Calculated properties

Compound	Space group	System	Theory	Remark	Result
monoclinic ZrO2	P21/c	Ga on Zr's site next to Y on Zr's site	hybrid DFT (HSE06)	the host may rearrange around Ga_Zr–Y_Zr(0)	defect magnetic moment μ in the q = 0 state 0 μ_B
LiCaSb	Pnma	(210) surface, ending in Sb over Ca	DFT (r2SCAN)	-	outward displacement of the outermost Sb atoms relative to the slab centre -0.03 angstrom
Li3SmSb2	P-3m1, #164	point defect Sm(i), in the growth limit that most favours this defect	r2SCAN with HSE06 band edges	further charges may be stable	defect formation energy of the +3 charge state for E_F at the valence band edge 1.40 eV; defect formation energy of the +2 charge state for E_F at the valence band edge 1.27 eV
scandium carbodiimide (Sc2(CN2)3)	R-3c, #167	point defect N(i), chemical potentials set by the host's decomposition products	r2SCAN with HSE06 band edges	-	formation energy with the Fermi level at midgap 3.32 eV
Y2Au2Pb	P4_2/mnm, #136	neutral point defect V(Y), Wyckoff position 4f at (0.16, 0.16, 0), in the Y-rich limit	DFT (r2SCAN)	-	defect formation energy 2.89 eV
Ru3Al2Si3	P-1	interstitial Al, in the growth that favours it most	r2SCAN with HSE06 band edges	further charges may be stable	formation energy with the Fermi level at midgap 3.04 eV
HfZrO4	Pc	Al on Zr's site next to Sr on Hf's site, an ordered alloy	hybrid DFT (HSE06)	the host may rearrange around Al_Zr–Sr_Hf(0); the host may rearrange around Al_Zr(+1); the host may rearrange around Sr_Hf(+2)	pair binding energy (energy released on pairing) for Fermi level at the host's own trapped hole's level 0.68 eV
V4Al23	P63/mmc	(10-10) surface, ending in V over 4 Al and 2 Al	DFT (r2SCAN)	-	surface energy 1.36 J/m²
Rb2SrThS4	P2/m, #10	point defect V(S), Wyckoff position 2m (0.26, 0, 0.7)	r2SCAN+rVV10 with HSE06 band edges	further charges may be stable	ZPL energy for hole capture by the +1 charge state 1.85 eV; lattice relaxation energy for hole capture by the +1 charge state 0.72 eV; mean phonon energy of the q → q + 1 hole-capture transition with q = +1 23 meV; lower bound on the electron–phonon coupling strength (Huang–Rhys S) for hole capture at defect charge +1 31.9; classical barrier for nonradiative hole capture in charge state +1 0.45 eV; PL peak position for radiative hole capture by the +1 charge state 1.13 eV
AuPS4	P-1, #2	point defect Br(S), 2i site at (0.33, 0.97, 0.83)	hybrid DFT (HSE06)	-	(+/0) CTL above the VBM 0.72 eV; (+/0) CTL below the CBM 1.15 eV; (0/-) CTL above the VBM 1.49 eV; (0/-) CTL below the CBM 0.37 eV
CdBeS2	I-42d, #122	point defect In(Cd)	r2SCAN with HSE06 band edges	-	unpaired-electron count n_unp at a net charge of +1 0.00; unpaired-electron count n_unp at a net charge of 0 1; unpaired-electron count n_unp at a net charge of -1 0.00
BaB2Se4	Cc, #9	point defect N(Se), site at 0.31 0.05 0.79, multiplicity 4, Wyckoff letter a	r2SCAN+rVV10 with HSE06 band edges	further charges may be stable	(0/-) CTL above the VBM 0.95 eV; (0/-) CTL below the CBM 1.98 eV
pentaniobium trisilicide (Nb5Si3)	I4/mcm, #140	(1 0 0) slab, terminated by Nb over Si	DFT (r2SCAN)	-	mean in-plane tensile surface stress 2.5 N/m
rhombohedral samarium oxyfluoride	-	point defect N(O)	r2SCAN with HSE06 band edges	further charges may be stable	PL band width W(300 K) for electron capture by the 0 state 0.64 eV
OsSbS	P2_1/c, #14	(0 0 1) slab, terminated by Sb over S, from the bulk band edges	hybrid DFT (HSE06)	-	E_vac − E_CBM 3.24 eV
Bi4(P2Se6)3	P-1, #2	point defect Cl(Se), 2i site at (0.17, 0.78, 0.3)	DD-RSH-CAM	-	(+/-) CTL above the VBM 1.64 eV; (+/-) CTL below the CBM 0.52 eV